DFT results

Q: What does HSE06 give for tetragonal ordered Cs0.5Rb0.5Br (space group P4/mmm, tetragonal)?
A: The calculated smallest valence-to-conduction band separation at the same k-point is 5.66 eV, the bandgap calculated with spin–orbit coupling (SOC) is 5.47 eV and the calculated lowest direct energy gap with spin–orbit effects is 5.47 eV.

Q: What does HSE06 give for rhombohedral Rb2CdP2O6 (space group R-3m, rhombohedral)?
A: The calculated smallest valence-to-conduction band separation at the same k-point is 5.24 eV and the bandgap calculated with spin–orbit coupling (SOC) is 5.02 eV.

Task: estimate the HSE06 result for trigonal LaMgReO6 (lanthanum magnesium rhenium oxide) (space group P312, trigonal).
Answer: calculated smallest valence-to-conduction band separation at the same k-point 3.53 eV, bandgap calculated with spin–orbit coupling (SOC) 3.32 eV and calculated lowest direct energy gap with spin–orbit effects 3.43 eV

Task: estimate the r²SCAN+rVV10 result for CsNaZrSe3 (space group Cmcm).
Answer: calculated smallest valence-to-conduction band separation at the same k-point 1.82 eV

Q: What does HSE06 give for orthorhombic Ca2CeS4 (calcium cerium sulfide) (space group Pbam, orthorhombic)?
A: The calculated smallest valence-to-conduction band separation at the same k-point is 2.36 eV, the bandgap calculated with spin–orbit coupling (SOC) is 2.14 eV and the calculated lowest direct energy gap with spin–orbit effects is 2.29 eV.

Q: What does HSE06 give for trigonal TlPt2Se3 (thallium platinum selenide) (space group P-3m1, trigonal)?
A: The calculated smallest valence-to-conduction band separation at the same k-point is 1.13 eV, the bandgap calculated with spin–orbit coupling (SOC) is 0.91 eV and the calculated lowest direct energy gap with spin–orbit effects is 1.04 eV.

Q: What does r2SCAN give for trigonal RaPbTeO6 (space group P312, trigonal)?
A: The calculated smallest valence-to-conduction band separation at the same k-point is 2.29 eV and the bandgap calculated with spin–orbit coupling (SOC) is 2.19 eV.

Q: What does HSE06 give for AgGeBO4 (space group I-4)?
A: The calculated smallest valence-to-conduction band separation at the same k-point is 4.15 eV and the bandgap calculated with spin–orbit coupling (SOC) is 3.55 eV.

Q: What does HSE06 give for Ag3VTe4 (space group P-43m)?
A: The calculated smallest valence-to-conduction band separation at the same k-point is 1.34 eV, the bandgap calculated with spin–orbit coupling (SOC) is 1.09 eV and the calculated lowest direct energy gap with spin–orbit effects is 1.34 eV.

Task: estimate the HSE06 result for orthorhombic BiCuHfS4 (bismuth copper hafnium sulfide) (space group Imma, orthorhombic).
Answer: calculated smallest valence-to-conduction band separation at the same k-point 1.36 eV, bandgap calculated with spin–orbit coupling (SOC) 1.13 eV and calculated lowest direct energy gap with spin–orbit effects 1.30 eV

Task: estimate the HSE06 result for monoclinic Cu2ZrSeS2 (space group C2/m, monoclinic).
Answer: calculated smallest valence-to-conduction band separation at the same k-point 1.54 eV and bandgap calculated with spin–orbit coupling (SOC) 1.23 eV

Q: What does HSE06 give for Na2TlTaO4 (space group I-42m)?
A: The calculated smallest valence-to-conduction band separation at the same k-point is 4.71 eV, the bandgap calculated with spin–orbit coupling (SOC) is 4.43 eV and the calculated lowest direct energy gap with spin–orbit effects is 4.50 eV.

Task: estimate the HSE06 result for tetragonal Cu2CoSnS4 (copper cobalt tin sulfide) (space group I-42m, tetragonal).
Answer: calculated smallest valence-to-conduction band separation at the same k-point 1.57 eV and bandgap calculated with spin–orbit coupling (SOC) 1.52 eV

Q: What does r²SCAN+rVV10 give for monoclinic Ga6GeTe10 (space group C2, monoclinic)?
A: The calculated smallest valence-to-conduction band separation at the same k-point is 1.15 eV and the bandgap calculated with spin–orbit coupling (SOC) is 0.89 eV.

Task: estimate the HSE06 result for La6Al2SiS14 (space group P3).
Answer: calculated smallest valence-to-conduction band separation at the same k-point 3.09 eV and bandgap calculated with spin–orbit coupling (SOC) 2.91 eV

Task: estimate the HSE06 result for triclinic C12H20CoN10O6 (space group P-1, triclinic).
Answer: calculated smallest valence-to-conduction band separation at the same k-point 3.83 eV